Crystal, Symmetry, System, Theory, Remark, Result
Pd5Ni intermetallic, No. 155, -, DFT (r2SCAN), -, density of states within about 0.2 eV of the Fermi energy 1.192 states/eV per atom; spin polarization P close to the Fermi level -67.01 %; largest atomic spin magnetic moment 1.192 μ_B
Al3As2P, No. 44, -, DFT (r2SCAN), -, unit-cell edge length a 3.965 angstrom; length of lattice vector b 11.89 angstrom; unit-cell edge length c 5.607 angstrom
Ta4VMn5 intermetallic, No. 123, "(101) slab, 5.9 Å film", PET-OMat-S (machine-learned potential), -, surface formation energy 3.1 J m-2
L12 Ir3Ti, No. 221, -, r2SCAN+rVV10, -, formation energy from the elements -0.8 eV atom⁻¹
V4CrMn3, P4/mmm, "Mo substituting for Cr, 1 in 4", DFT (r2SCAN), "doubtful: the average over energy may be far from the value at the Fermi level itself, and can even change the other way", density of states within about 0.4 eV of the Fermi energy 0.526 states/eV per atom
GeS, No. 38, "Sn_{Ge} (4-fold site), 1 in 12", rVV10, -, density of states within about 0.4 eV of the Fermi energy 0.071 states/eV per atom
cobalt thallium oxide Co3Tl2O8, No. 12, -, hybrid DFT (HSE06), doubtful, theoretical electronic band gap 0.5 eV
ilmenite CdO3Sn, No. 148, "vanadium at the tin position, 1 in 8", DFT (PBEsol), doubtful, total spin moment ms of the cell 0.481 μ_B; largest atomic spin magnetic moment 0.380 μ_B